a-InGaZnO4 cooled at a rate of 3 × 10¹² K/s, O atom (bonded to 2 Ga and 1 Zn; 3.81 Å from the defect) at an O vacancy (charge 0; the missing O was bonded to 1 In, 1 Ga and 2 Zn; nearest metals Ga at 1.5 Å, Zn at 1.5 Å, In at 2.2 Å, Zn at 2.5 Å and Zn at 3.6 Å); LAK on r²SCAN geometries (remark: such values missed their lab check; a learned potential made the glass); electric quadrupole coupling constant C_Q of the O-17 nucleus 4.76 MHz